Calculated properties

[r2SCAN+rVV10] tetragonal BiPtCa4O (space group I4mm): permittivity at 633 nm (ε1) = 13, permittivity at 633 nm (ε2) = 3.6
[r2SCAN] orthorhombic Ga2CuY (space group Cmmm): permittivity at 633 nm (ε1) = -3.0, permittivity at 633 nm (ε2) = 12
[r2SCAN] Ca2PtSi2 (space group C2/m): permittivity at 633 nm (ε1) = 5.6, permittivity at 633 nm (ε2) = 12
[r2SCAN] cubic Ga8Cu3Pd (space group Pm-3m): permittivity at 633 nm (ε1) = -7.9, permittivity at 633 nm (ε2) = 19
[r2SCAN] tetragonal Cu2ThGe2 (space group I4/mmm): permittivity at 633 nm (ε1) = 6.8, permittivity at 633 nm (ε2) = 20
[r2SCAN+rVV10] tetragonal InSr4S5 (space group I4): permittivity at 633 nm (ε1) = 6.6, permittivity at 633 nm (ε2) = 0.44
[r2SCAN] MnNi2Cu (space group P4/mmm): permittivity at 633 nm (ε1) = -2.9, permittivity at 633 nm (ε2) = 17
[r2SCAN] PdGe2 (space group Pnnm): permittivity at 633 nm (ε1) = 8.4, permittivity at 633 nm (ε2) = 20
[r2SCAN+rVV10] trigonal Ni3Ba2 (space group P-3m1): permittivity at 633 nm (ε1) = 0.33, permittivity at 633 nm (ε2) = 9.6
[r2SCAN] cubic AlGaLaCa (space group F-43m): permittivity at 633 nm (ε1) = 1.1, permittivity at 633 nm (ε2) = 33
[r2SCAN] tetragonal PtRhCr (space group I4mm): permittivity at 633 nm (ε1) = -10, permittivity at 633 nm (ε2) = 34
[r2SCAN+rVV10] AgTe3 (space group Im-3m): permittivity at 633 nm (ε1) = -17, permittivity at 633 nm (ε2) = 4.3
[r2SCAN] orthorhombic Al16Pt9Ba2 (space group Immm): permittivity at 633 nm (ε1) = -5.7, permittivity at 633 nm (ε2) = 12
[r2SCAN] rhombohedral Ag3Ca2 (space group R-3m): permittivity at 633 nm (ε1) = -13, permittivity at 633 nm (ε2) = 8.8
[r2SCAN] tetragonal Fe5NbZr2B2 (space group P4/mbm): permittivity at 633 nm (ε1) = 18, permittivity at 633 nm (ε2) = 33
[r2SCAN] orthorhombic GaZnPdRu (space group Pmmm): permittivity at 633 nm (ε1) = 1.0, permittivity at 633 nm (ε2) = 19